Simulation summary

HSE06 run on N2 Ni3 Si4 Sr2 Zn1 (C222) finished: density of states within about 0.4 eV of the Fermi level = 0.273 states/eV per atom, highest zone-centre vibration of the computed cell = 971.9 cm⁻¹, energy of mixing from SrNi2Si2N and SrZn2Si2N in the I4/mmm structure = 4.636 meV/atom
PET-MAD-S 1.6 (machine-learned potential) run on KInCl4 (potassium indium chloride) (I41/a) finished: bulk modulus = 15 GPa
vdW-DF3-opt1 run on ordered Zr0.5Ti0.5Te2 (P2/m), shear strain of +3.6% between the [010] and [100] directions (remark: doubtful) finished: density of states within about 0.2 eV of the Fermi level = 0.360 states/eV per atom
r2SCAN+rVV10 run on Se3 Sn1 Te1 Zr1 (P3m1), same cell size and shape as ZrPtSe3Te finished: mean distance to the nearest neighbour = 2.718 Å, mean distance from the Sn site to its 6 nearest neighbours = 2.779 Å
rSCAN run on As3 B2 Ga4 Sb3 (P3m1), +1% (0001) biaxial strain finished: volume = 23.1 Å³ per atom
PET-OMAD-S (machine-learned potential) run on intermetallic MgScPtAu (F-43m) finished: longitudinal speed of sound in a polycrystal = 3.840 km/s, transverse speed of sound in a polycrystal = 1.809 km/s, elastic Debye temperature = 235.1 K
MS1 run on RaAl2Br6 (R3) finished: mean electron mass = 2.19 electron masses
HSEsol run on NaBi2TaO6 (sodium bismuth tantalum oxide) (R3), -3% (10-10) biaxial strain finished: calculated band gap = 3.96 eV
PBEsol+SOC run on rock-salt RaSe (Fm-3m) finished: volume = 38.3 Å³ per atom
PBEsol run on As1 Ge1 Ni5 (P4/mmm) (remark: without LO-TO splitting) finished: top optical phonon = 309 cm⁻¹
EAM (force field) run on intermetallic NiAu8 (I4/mmm) finished: lowest optical phonon at the zone centre (negative if imaginary) = 60.56 cm⁻¹
HSE06 run on intermetallic HfV2In4 (I4/mmm) finished: lowest optical phonon at the zone centre (negative if imaginary) = 58.88 cm⁻¹
PBEsol run on intermetallic TaCu2 (I4/mmm) finished: density of states within about 0.4 eV of the Fermi level = 0.717 states/eV per atom, shear modulus (Hill average) = 52.08 GPa, Young's modulus (Hill average) = 142.8 GPa, highest zone-centre vibration of the computed cell = 231.0 cm⁻¹, Drude plasma energy (mean over directions) = 7.312 eV, Drude plasma energy (in the basal plane) = 7.845 eV
PET-MAD-S 1.6 (machine-learned potential) run on Pd3Cu2Ge (Cmmm), -2% uniaxial strain along [010] (remark: without LO-TO splitting) finished: top optical phonon = 213 cm⁻¹
r2SCAN run on kesterite CuAgZnSnS4 finished: lowest optical phonon at the zone centre (negative if imaginary) = 53.52 cm⁻¹
LDA run on Al2C (aluminum carbide) (P63/mmc) (remark: without LO-TO splitting) finished: top optical phonon = 669 cm⁻¹
vdW-DF3-opt2 run on KZnAs (potassium zinc arsenide) (P-6m2) finished: energy of formation = -0.51 eV per atom
r2SCAN run on B1 Be2 F2 Fr1 O3 (R32), (0001) plane strained biaxially by +2%, remaining dimensions unchanged finished: calculated band gap = 6.07 eV
r2SCAN run on ordered Na0.6Li0.4I (Imm2) finished: mean electron mass = 0.32 electron masses
LDA run on B1 Cu1 S2 (P21) finished: volume = 14.6 Å³ per atom
r2SCAN run on MgSc2C (R-3m) finished: energy of formation = -0.49 eV per atom
AM05 run on Mg2GeO4 (I-42m) finished: bulk modulus = 71 GPa [experiment: Mg2GeO4 (phase not stated): bulk modulus 179 GPa]
PET-OMAD-S (machine-learned potential) run on stannite Cu2CdSiTe4, (001) plane strained biaxially by +1.5%, remaining dimensions unchanged (remark: without LO-TO splitting) finished: top optical phonon = 332 cm⁻¹
HSE06 run on intermetallic CaYCdAg (F-43m) finished: bulk modulus = 47 GPa